formula	space group	case	method	lattice constant a [Å]	lattice constant b [Å]	lattice constant c [Å]	density [g/cm³]	mean distance to the nearest neighbour [Å]	shortest distance from Ge to its first shell of neighbours [Å]
monoclinic Si2GeP4	P2_1/m, monoclinic	+3% uniaxial strain along [001]	r²SCAN	9.704	3.674	10.12	2.688	2.255	2.325
monoclinic ordered Ge1.5Si1.5N4	Pm, monoclinic	-1.6% biaxial strain in the (001) plane	r²SCAN	7.685	2.945	7.874	4.417	1.756	1.783